{"formula": "GaVO3", "sg": "R3c", "xc": "GGA-PBE", "energy of formation [eV/atom]": -1.96}
{"formula": "Mg3OsH6", "sg": "Cc", "xc": "r²SCAN", "energy of formation [eV/atom]": -0.33}
{"formula": "beryllium metaphosphate", "sg": "#121", "xc": "r²SCAN", "energy of formation [eV/atom]": -2.49}
{"formula": "Be2CaF8Na2", "sg": "#15", "xc": "r2SCAN0", "energy of formation [eV/atom]": -3.63}